DFT results

* Br3Si (#148), same cell size and shape as SiI3: DD-r2SCANH calculated smallest direct gap 7.478 eV
* MoPd4 (#87): PBEsol+DMFT calculated band gap 0.00 eV
* In3IrMg (#221), same cell size and shape as CoMgIn3: r2SCAN meta-GGA density of states within about 0.2 eV of the Fermi level 0.397 states/eV per atom
* CoGeO3 (#155): rigid-ion Morse (force field) elastic constant C44 81.55 GPa, Poisson's ratio (Hill average) 0.291, longitudinal speed of sound in a polycrystal 7.124 km/s, transverse speed of sound in a polycrystal 3.870 km/s, elastic Debye temperature 600.3 K
* CoCuRhTi (#216): DFT (PBEsol) elastic constant C12 195.9 GPa, elastic constant C44 105.9 GPa, largest spin moment on one atom 0.538 μB, Poisson's ratio (Hill average) 0.377
* Cu4Ru3 (#160): PET-OMat-S (machine-learned potential) (remark: without LO-TO splitting) highest zone-center phonon 246 cm⁻¹
* Cl2HfI4Zr (#5), biaxially strained by +2% in the (001) plane: r2SCAN+D3(BJ) volume 36.8 Å³ per atom
* Hg2Mg5Se7 (#160): PET-OMat-S (machine-learned potential) shear modulus (Hill average) 15.17 GPa, Young's modulus (Hill average) 40.77 GPa, elastic constant C11 68.50 GPa, elastic constant C12 33.85 GPa, elastic constant C13 28.99 GPa, elastic constant C33 71.09 GPa
* Ge2NiZr (#129): PET-OMat-S (machine-learned potential) formation energy -0.59 eV per atom
* CrHfN2W2 (#99), same cell size and shape as TiW2CrN2: r2SCAN meta-GGA mean distance to the nearest neighbour 2.098 Å, mean distance from the Hf site to its 5 nearest neighbours 2.162 Å
* TiMoReSe6 (Cm): r2SCAN+rVV10 mean distance from the Se site to its 3 nearest neighbours 2.529 Å
* ClCs2F5MnNa (#107): HSE06 hybrid DFT volume 20.1 Å³ per atom